First-principles data

Compound  Space group  System  Method  Remark  Result
ScTaRuFe  F-43m  -  r2SCAN meta-GGA  -  near-Fermi-level density of states (DOS, window half-width ≈ 0.2 eV) 0.191 states/eV per atom
CaAu2Al(11-20) slab  R-3m  6.7 Å film  r2SCAN+D3(BJ)-ATM  doubtful  near-Fermi-level density of states (DOS, window half-width ≈ 0.2 eV) 0.398 states/eV per atom
Fe2Co2PtNi(10-10) slab  P-3m1  14.0 Å film  DFT (PBEsol)  -  near-Fermi-level density of states (DOS, window half-width ≈ 0.2 eV) 0.784 states/eV per atom; near-EF spin polarization -54.09 %; highest spin magnetic moment among all atomic sites 2.946 Bohr magnetons
Ca3RhCu  Pmmn  (100) surface, 12.6 Å film  r2SCAN meta-GGA  doubtful  near-Fermi-level density of states (DOS, window half-width ≈ 0.2 eV) 0.557 states/eV per atom
elemental gallium-III(110) slab  I4/mmm  6.0 Å film  DFT-LDA  doubtful  near-Fermi-level density of states (DOS, window half-width ≈ 0.2 eV) 0.445 states/eV per atom
Pt3Cu  R-3m  (11-20) surface, 8.2 Å film  HSE06 hybrid DFT  -  near-Fermi-level density of states (DOS, window half-width ≈ 0.2 eV) 0.771 states/eV per atom
In3Sb2  P-3m1  (10-10) surface, 12.7 Å film  MGGAC  doubtful  near-Fermi-level density of states (DOS, window half-width ≈ 0.2 eV) 0.259 states/eV per atom
AgZn4(001) slab  C2/m  5.5 Å film  HSE12s  doubtful  near-Fermi-level density of states (DOS, window half-width ≈ 0.2 eV) 0.344 states/eV per atom
LaRhPdP2  -  (100) film, about 8 Å thick (on the ordered crystal's own axes)  DFT (PBEsol)  -  near-Fermi-level density of states (DOS, window half-width ≈ 0.2 eV) 0.619 states/eV per atom
Sc3NiAl5(10-10) slab  P-62m  5.8 Å film  r2SCAN meta-GGA  -  near-Fermi-level density of states (DOS, window half-width ≈ 0.2 eV) 0.955 states/eV per atom
scandium nickel borocarbide (ScNi2B2C)  I4/mmm  -  r2SCAN meta-GGA  -  near-Fermi-level density of states (DOS, window half-width ≈ 0.2 eV) 0.511 states/eV per atom
Pt2Cu  -  slab cut parallel to the (0001) plane, about 13 Å thick, with Au for the outermost Pt  HSE12  -  near-Fermi-level density of states (DOS, window half-width ≈ 0.2 eV) 0.283 states/eV per atom